PBEsol ΔSCF on r2SCAN+rVV10 geometries predicts that a C atom (bonded to H, O and 2 C) of intact adsorbed AlMe2(OiPr) on bare RuAl (110) substrate (coverage 1.00 per nm²) (remark: not checked against measurements; at best metastable, as a reacted form is lower) has a core-level C 1s binding-energy shift (relative to C bonded to H, O and 2 C in gaseous AlMe2(OiPr), after adding the adsorbate-free surface's work function) of -0.52 eV.
HSE06 on r2SCAN+rVV10 geometries predicts that rutile-structured TiO2 with Ti-site Ge substitution (1 in 8 f.u.) ((101) film clamped to the lattice of IrO2, space group P-1) (remark: not checked against measurements) has a theoretical energy gap of 3.49 eV.
PBEsol on HSE06 geometries gives interstitial O (charge 0; 6.2 Å into the amorphous SiO2 from the interface; nearest its centre are O at 0.0 Å, Si at 1.6 Å and Si at 1.6 Å) in a stack of orthorhombic HfO2(100) on amorphous SiO2 (remark: atoms' shifts narrowly missed their lab check; one small model of the interface) a defect-induced initial-state O 1s CLS of a single atom at 2.9 Å from the centre of the defect of 0.01 eV, a defect-induced initial-state Si 2p CLS of a single atom at 3.4 Å from the centre of the defect of -0.06 eV, a defect-induced initial-state O 1s CLS of a single atom at 3.7 Å from the centre of the defect of 1.28 eV, a defect-induced O 1s XPS binding energy shift in the initial-state approximation, averaged over 2 atoms located 3.9 Å from the center of the defect of 0.06 eV, a defect-induced initial-state Si 2p CLS of a single atom at 4.0 Å from the centre of the defect of 0.02 eV and an initial-state O 1s BE shift due to the defect for the atom with the lower of 2 distinct values 4.1 Å from its center of 0.02 eV.
scalar-relativistic r2SCAN gives the isolated neutral Mn–Te diatomic system (lowest electronic state found, spin-unrestricted) a number of spin-up minus spin-down electrons with the atoms 0.3 Å apart of 1, a number of spin-up minus spin-down electrons with the atoms 0.4 Å apart of 3, a number of spin-up minus spin-down electrons with the atoms 0.45 Å apart of 3, a number of spin-up minus spin-down electrons with the atoms 0.5 Å apart of 3, a number of spin-up minus spin-down electrons with the atoms 0.6 Å apart of 3 and a number of spin-up minus spin-down electrons with the atoms 0.7 Å apart of 3.
r2SCAN+rVV10 predicts that one H2S molecule on free-standing pristine hexagonal bilayer SiO2 (in its physisorption well) has a vertical distance from the center of mass (COM) to the sheet's midplane of 4.94 Å, an angle between the line from the molecule's S to the mean of its H and the normal that points away from the sheet of 151 degrees, a Bader charge of the molecule of 0.00 e, a smallest separation between hydrogen in the molecule and oxygen in the sheet of 2.52 Å, a smallest separation between hydrogen in the molecule and silicon in the sheet of 3.32 Å and a longest S-H bond length in the molecule of 1.340 Å.
ωB97X-D3(BJ) gives gaseous Ru(O)H2⁺ (quartet, rearranged, cation of: dihydridooxoruthenium) a harmonic vibrational frequency of mode 1 of 6 (ascending order) of 168 cm⁻¹, a harmonic vibrational frequency of mode 2 of 6 (ascending order) of 590 cm⁻¹, a harmonic vibrational frequency of mode 3 of 6 (ascending order) of 655 cm⁻¹, a harmonic vibrational frequency of mode 4 of 6 (ascending order) of 804 cm⁻¹, a harmonic vibrational frequency of mode 5 of 6 (ascending order) of 2203 cm⁻¹ and a harmonic vibrational frequency of mode 6 of 6 (ascending order) of 3764 cm⁻¹.
r2SCAN+rVV10 gives polar orthorhombic (Pca21) Hf0.5Zr0.5O2 with Ti on 6.25% of the cation sites ((111) film at +2% biaxial strain, one quasi-random Hf15Zr15Ti2O64 cell, uniform polarization reversal through the tetragonal structure) (remark: this method missed its lab check; real films switch at far lower fields) an E_c (intrinsic, max. path slope, forward) of 10.4 MV/cm and an E_c,int from the path's maximum slope, backward direction of 10.3 MV/cm.
CCSD(T)//ωB97X-D3(BJ) predicts that the gas-phase dissociation HCNH → HCN + H (parent molecule: iminomethyl radical) (remark: not checked against measurements) has an energy required to break the bond at T = 0 K of 0.71 eV.
ωB97X-D3(BJ) gives gaseous CoOBr⁻ (quartet, anion of: bromooxocobalt) a harmonic vibrational frequency of mode 1 of 4 (ascending order) of 117 cm⁻¹, a harmonic vibrational frequency of mode 2 of 4 (ascending order) of 118 cm⁻¹, a harmonic vibrational frequency of mode 3 of 4 (ascending order) of 246 cm⁻¹ and a harmonic vibrational frequency of mode 4 of 4 (ascending order) of 886 cm⁻¹.
RPBE//rev-vdW-DF2 predicts that the reaction AlH(CH3)2Cl* → AlH(CH3)Cl* + CH3* on Al-terminated γ-TiAl(110) (remark: this method puts whole depositions too far uphill; a bond is so stretched that an adsorbate may be little more than its pieces) has a reaction energy relative to isolated adsorbed species, without coadsorbate interactions of -0.27 eV.
r²SCAN gives interstitial O at the metastable form of the coincidence interface of Si-terminated NiSi2(111) with O-terminated α-quartz SiO2(0001) (one solute atom per 0.88 nm², matched at 7:4 surface cells, rotated by 19.1°, SiO2 strained by 2.4% and 2.4%) (remark: not checked against measurements; an idealized interface, with no sites tried inside the SiO2; the partner has distorted; the clean interface may be only metastable; the conductor would break within itself first; the fracture surfaces are metastable; the bare oxygen-rich face may have a lower form) an interstitial-solute segregation energy to the NiSi2 fracture surface from bulk NiSi2 (negative for favorable segregation) of -3.16 eV.
ωB97X-D3(BJ) gives gaseous TaI3⁻ (quartet, anion of: tantalum triiodide) a harmonic vibrational frequency of mode 1 of 6 (ascending order) of 26 cm⁻¹, a harmonic vibrational frequency of mode 2 of 6 (ascending order) of 34 cm⁻¹, a harmonic vibrational frequency of mode 3 of 6 (ascending order) of 35 cm⁻¹, a harmonic vibrational frequency of mode 4 of 6 (ascending order) of 151 cm⁻¹, a harmonic vibrational frequency of mode 5 of 6 (ascending order) of 203 cm⁻¹ and a harmonic vibrational frequency of mode 6 of 6 (ascending order) of 204 cm⁻¹.